{"formula": "HCl-induced splitting of TiF3-OTi(OH)3 (TiO2 model cluster) at its Ti–O bond under aqueous conditions", "case": "1 M pre-complexed etchant, +3 explicit H2O, new metal-ligand bond forms first", "xc": "PBE0-D3(BJ)/SMD//B3LYP-D4", "remark": "this method missed its lab check; the change with temperature is unreliable; the metal has fewer neighbors than in many solids, so may react far more easily than its film; the metal may hold too few waters; ωB97M-V's barriers on metals are below measured ones; forms with a further bridge, which can be much lower, were left out", "log10 of the Eyring rate per bond in s⁻¹ (80 °C, 1 mol/L of preassociated etchant)": 4.1}
{"formula": "the aqueous cleavage of the Si-Si bond of SiF3-SiH3 (a cluster model of silicon) by OH⁻ with N(CH3)4⁺", "case": "3 further explicit waters, etchant at 1 mol/L, its parts already together, associative path", "xc": "ωB97M-V/C-PCM//B3LYP-D4", "remark": "this method missed its lab check; the change with temperature is unreliable", "log10 of the Eyring rate per bond in s⁻¹ (80 °C, 1 mol/L of preassociated etchant)": 1.5}
{"formula": "the aqueous cleavage of the Si-Ge bond of Si(GeH3)(OH)F-GeH3 (a cluster model of SiGe) by HF2⁻", "case": "3 further explicit waters, etchant at 1 mol/L, associative path", "xc": "ωB97M-V/C-PCM//B3LYP-D4", "remark": "this method missed its lab check; the change with temperature is unreliable; the vibrations don't confirm a saddle; ωB97M-V's barriers for Ge and SiGe are far above those from measured etch rates", "log10 of the Eyring rate per bond in s⁻¹ (80 °C, 1 mol/L of etchant)": 6.0}
{"formula": "aqueous cleavage of the Si-Sb bond of SiH2(OH)-SbH2 (a cluster model of antimony-doped silicon) by water (helped by H3PO4)", "case": "with 3 extra water molecules treated explicitly, 1 mol L⁻¹ etchant, direct pathway involving no adduct", "xc": "PBE0-D3(BJ)/SMD//B3LYP-D4", "remark": "this method missed its lab check; the change with temperature is unreliable", "log10 of the Eyring rate per bond in s⁻¹ (80 °C, 1 mol/L of etchant)": 0.9, "log10 of the Eyring rate per bond in s⁻¹ (160 °C, 1 mol/L of etchant)": 1.2}
{"formula": "aqueous cleavage of the Si-O bond of Si(OH)3-OAs(OH)2 (a cluster model of arsenic-doped oxide) by F⁻ with NH4⁺", "case": "3 additional explicit water molecules, 1 M preassociated etchant, associative pathway", "xc": "PBE0-D3(BJ)/SMD//B3LYP-D4", "remark": "this method missed its lab check; the change with temperature is unreliable", "log10 of the Eyring rate per bond in s⁻¹ (80 °C, 1 mol/L of preassociated etchant)": 4.5}
{"formula": "aqueous oxidation of the Si-Si bond of Si(OH)3-Si(OH)3 (a cluster model of silicon) by peracetic acid", "case": "stepwise oxidative pathway, 1 M etchant, 3 added explicit waters", "xc": "ωB97M-V/C-PCM//B3LYP-D4", "remark": "this method missed its lab check; the change with temperature is unreliable", "log10 of the Eyring rate per bond in s⁻¹ (80 °C, 1 mol/L of etchant)": -2.4}
{"formula": "the aqueous cleavage of the Si-O bond of Si(OSiH3)(OH)2-OSiH3 (a cluster model of SiO2) by HF2⁻", "case": "1 further explicit water, etchant at 1 mol/L, associative path", "xc": "DLPNO-CCSD(T)/CBS//B3LYP-D4 plus ωB97M-V/SMD solvation", "remark": "this method missed its lab check; the change with temperature is unreliable; with so few waters the barrier may be far off", "log10 of the Eyring rate per bond in s⁻¹ (80 °C, 1 mol/L of etchant)": 5.2}
{"formula": "the aqueous cleavage of the Si-Si bond of SiH2(OH)-SiH3 (a cluster model of silicon) by NH2O⁻", "case": "3 further explicit waters, etchant at 1 mol/L, associative path", "xc": "PBE0-D3(BJ)/SMD//B3LYP-D4", "remark": "this method missed its lab check; the change with temperature is unreliable", "log10 of the Eyring rate per bond in s⁻¹ (80 °C, 1 mol/L of etchant)": 7.0}
{"formula": "wet-etch step in which aqueous OH⁻ breaks the Zr-O bond of the ZrO2 cluster model Zr(OH)3-OZr(OH)3", "case": "1 further explicit water, etchant at 1 mol/L, hydrolysis", "xc": "PBE0-D3(BJ)/SMD//B3LYP-D4", "remark": "this method missed its lab check; the change with temperature is unreliable; the metal has fewer neighbors than in many solids, so may react far more easily than its film; the metal may hold too few waters; with so few waters the barrier may be far off; ωB97M-V's barriers on metals are below measured ones; forms with a further bridge, which can be much lower, were left out", "log10 of the Eyring rate per bond in s⁻¹ (80 °C, 1 mol/L of etchant)": 5.2}
{"formula": "OH⁻(aq) cleaving the Ge-Ge bond of Ge(OH)-Ge at a corner of a ten-atom germanium cluster capped with H modelling a (111) surface", "case": "with 3 extra water molecules treated explicitly, 1 mol L⁻¹ etchant, direct pathway involving no adduct", "xc": "PBE0-D3(BJ)/SMD//B3LYP-D4", "remark": "this method missed its lab check; the change with temperature is unreliable; ωB97M-V's barriers for Ge and SiGe are far above those from measured etch rates", "log10 of the Eyring rate per bond in s⁻¹ (80 °C, 1 mol/L of etchant)": -2.4}
{"formula": "aqueous-phase Ge–O bond scission by F⁻ in the Ge(OH)3-OSiH3 model cluster for the oxide of SiGe", "case": "1 M etchant, 6 more waters treated explicitly, associative channel", "xc": "r2SCAN-D4/SMD//B3LYP-D4", "remark": "this method missed its lab check; the change with temperature is unreliable", "log10 of the Eyring rate per bond in s⁻¹ (80 °C, 1 mol/L of etchant)": 5.4}
{"formula": "Ge-Se bond breaking by acid hydrolysis (H3O⁺, aqueous) in the GeH2(OH)-SeGeH3 cluster model of GeSe", "case": "1 M etchant, 3 more waters treated explicitly, associative channel", "xc": "ωB97M-V/C-PCM//B3LYP-D4", "remark": "this method missed its lab check; the change with temperature is unreliable; probably too high, as the hydronium must stay beside the bond", "log10 of the Eyring rate per bond in s⁻¹ (80 °C, 1 mol/L of etchant)": -7.8, "log10 of the Eyring rate per bond in s⁻¹ (160 °C, 1 mol/L of etchant)": -5.9}
{"formula": "the aqueous cleavage of the Si-N bond of Si(NHSiH3)(NH2)2-NHSiH3 (a cluster model of silicon nitride) by HF with H3PO4", "case": "3 further explicit waters, etchant at 1 mol/L, its parts already together, associative path", "xc": "PBE0-D3(BJ)/SMD//B3LYP-D4", "remark": "this method missed its lab check; the change with temperature is unreliable; probably overstates the barrier, as another protonated group would leave first; ωB97M-V's Si-N barriers are far below those from measured etch rates", "log10 of the Eyring rate per bond in s⁻¹ (80 °C, 1 mol/L of preassociated etchant)": 6.7, "log10 of the Eyring rate per bond in s⁻¹ (160 °C, 1 mol/L of preassociated etchant)": 8.1}
{"formula": "the aqueous oxidation of the Si-Si bond of Si(SiH3)3-SiH3 (a cluster model of silicon) by H2SO5", "case": "3 further explicit waters, etchant at 1 mol/L, its parts already together, one-step oxidation", "xc": "PBE0-D3(BJ)/SMD//B3LYP-D4", "remark": "this method missed its lab check; the change with temperature is unreliable; another saddle is lower in this method", "log10 of the Eyring rate per bond in s⁻¹ (80 °C, 1 mol/L of preassociated etchant)": -6.3, "log10 of the Eyring rate per bond in s⁻¹ (130 °C, 1 mol/L of preassociated etchant)": -5.1}
{"formula": "the aqueous cleavage of the Si-P bond of Si(OH)3-PH2 (a cluster model of phosphorus-doped silicon) by OH⁻", "case": "3 further explicit waters, etchant at 1 mol/L, associative path", "xc": "LC-ωPBE-D3(BJ)/SMD//B3LYP-D4", "remark": "this method missed its lab check; the change with temperature is unreliable", "log10 of the Eyring rate per bond in s⁻¹ (80 °C, 1 mol/L of etchant)": 4.3}
{"formula": "Si(SiH3)F2-H + OH⁻ + N(CH3)4⁺ (aq), Si-H bond cleavage (Si cluster)", "case": "3 additional explicit water molecules, 1 M preassociated etchant, associative pathway", "xc": "LC-ωPBE-D3(BJ)/SMD//B3LYP-D4", "remark": "this method missed its lab check; the change with temperature is unreliable; another path, with a much lower barrier, may be taken instead", "log10 of the Eyring rate per bond in s⁻¹ (80 °C, 1 mol/L of preassociated etchant)": 2.7}